| compound | symmetry | case | method | result |
|---|---|---|---|---|
| hexagonal WMoS4 | P-6m2, #187 | - | PET-OMAD-S+D3(BJ) (machine-learned potential) | lowest zone-centre optic mode frequency (negative when imaginary) 36.82 cm⁻¹ |
| B5P3AsSb | R3m | +1.8% shear strain between [1-100] and [0001] | PBEsol | lowest zone-centre optic mode frequency (negative when imaginary) 88.57 cm⁻¹ |
| Mo2BSi | P63/mmc | - | PET-OMat-S (machine-learned potential) | GH 131.2 GPa; VRH Young's modulus 328.6 GPa; C11 338.4 GPa; C12 131.6 GPa; C13 168.1 GPa; C33 387.6 GPa |
| Mg3TiAg4 | P4/mmm | - | PBEsol | D(E) averaged from about 0.2 eV below to about 0.2 eV above EF 0.614 states/eV per atom |